Computed values

Q: What does r2SCAN+rVV10 give for free-standing monolayer 1H-WSe2 with two Se vacancies, one in each face and as close as they can be (79-atom periodic supercell)?
A: The HOMO energy relative to the vacuum level is -5.39 eV and the LUMO energy relative to the vacuum level is -4.09 eV.

Q: What does HSE06+rVV10 on r2SCAN+rVV10 geometries give for single Mn atom on freestanding monolayer 1H-MoSe2 with a V_Mo defect (adatom at its adsorption site, supercell with 80 sheet atoms)?
A: The energy of the highest occupied state referenced to the atom-side vacuum level is -5.31 eV and the absolute LUMO level on the vacuum scale, atom side is -4.48 eV.

Q: What does r2SCAN+rVV10 give for single Ni atom on free-standing monolayer 1H-MoSe2 with a V_MoSe6 vacancy complex (one Mo and its six Se neighbours missing) (adatom at its adsorption site, supercell with 74 sheet atoms)?
A: The energy of the highest occupied state referenced to the atom-side vacuum level is -5.28 eV and the absolute LUMO level on the vacuum scale, atom side is -4.93 eV.

Task: estimate the HSE06+rVV10 on r2SCAN+rVV10 geometries result for lone Mo adatom on a suspended 1H-MoS2 sheet, one layer thick, where the three S columns around one ring are vacant (adatom at its adsorption site, supercell with 75 sheet atoms).
Answer: energy of the highest occupied state referenced to the atom-side vacuum level -5.91 eV and absolute LUMO level on the vacuum scale, atom side -4.75 eV